Calculated properties

[EAM (force field)] Co4Pt3Pd (Pmmm), at 16 GPa: V/N = 12.1 Å3/atom
[PBE] PtNiCu6 (P4/mmm), +3% biaxial strain in the (001) plane: V/N = 12.4 Å3/atom
[PBEsol] MgZn3S4 (P3m1), -3.6% uniaxial strain along [0001], other dimensions held: ε(0) = 8.1
[AM05] Ge2Sn3 (R-3m): N(E) within ~0.2 eV of E_F = 0.168 states/eV per atom
[PBE+D3(BJ)] 2H-TaS2 (P63/mmc), at 6 GPa: unit-cell parameter a = 3.246 Å, unit-cell edge length c = 11.38 Å, ρ_calc = 7.834 g/cc, mean distance to the closest neighbouring atom = 2.444 Å, minimum first-shell distance around Ta = 2.444 Å, longest Ta bond length in the first coordination shell = 2.444 Å [experiment: TaS2 (2H, P63/mmc) at ambient pressure: a = 3.34 Å; TaS2 (hexagonal, P63/mmc) at ambient pressure: density 6.86 g/cm³]
[PET-MAD-S 1.6 (machine-learned potential)] CdHgSe2 (P-4m2): E − E(P3m1) = -0.05 meV per atom
[PBEsol] TiCoCuAl (P4mm): elastic constant C13 = 136.5 GPa, elastic constant C33 = 214.4 GPa, elastic constant C44 = 101.2 GPa, isotropic Poisson ratio (VRH) = 0.308, speed of sound (longitudinal, polycrystalline) = 6.265 km/s, v_t (polycrystal) = 3.301 km/s
[SevenNet-l3i5 (machine-learned potential)] Ba3Sn2RuO9 (P-3m1): V/N = 14.4 Å3/atom
[rev-vdW-DF2] hafnium ditelluride (P-3m1), +2% biaxial strain in the (0001) plane, other dimensions held: lowest zone-center optical phonon frequency (negative if imaginary) = 91.55 1/cm
[vdW-DF-C09] LiSiNO (Pca21), -1.2% uniaxial strain along [010]: computed band-gap energy = 5.44 eV
[PBEsol] NbMo3O8 (C222): V/N = 12.7 Å3/atom
[SevenNet-0 (machine-learned potential)] Cr2Zr2C3Si (P3m1): lowest zone-center optical phonon frequency (negative if imaginary) = 60.64 1/cm